TiN/o-Hf₀.₅Zr₀.₅O₂/TiN stack in short circuit ((001)-oriented Pca2_1 film, Ti-terminated (111) electrodes), 8 cation planes, ordered alloy model, TiN in the rock-salt structure strained to fit the film, abrupt interfaces with a single polar domain, P counted from cubic fluorite, top-interface first electrode plane with its metal swapped for Mo, polarized toward the top interface | LDA on r2SCAN+rVV10 geometries (remark: not checked against measurements) | through-thickness electric field in the film (positive along P, negative against it): 5.0 MV/cm
ferroelectric Pca2_1 Hf₀.₅Zr₀.₅O₂(001) film sandwiched between W(110) electrodes under short-circuit conditions, 8 cation planes thick, ordered alloy, bcc W strained to fit the film, abrupt single-domain model, polarization counted from cubic fluorite, with 1/2 O removed and 1/2 N added for each outermost cation at its top interface, polarized away from the top interface | RPBE on r2SCAN+rVV10 geometries (remark: not checked against measurements) | through-thickness electric field in the film (positive along P, negative against it): 2.4 MV/cm
ferroelectric Pca2_1 Hf₀.₅Zr₀.₅O₂(001) film sandwiched between Mo(110) electrodes under short-circuit conditions, 8 cation planes thick, ordered alloy, bcc Mo strained to fit the film, abrupt single-domain model, polarization counted from cubic fluorite, with 1/2 O added and 1/2 H added for each outermost cation at its top interface, polarized away from the top interface | TASK on r2SCAN+rVV10 geometries (remark: not checked against measurements) | through-thickness electric field in the film (positive along P, negative against it): -1.8 MV/cm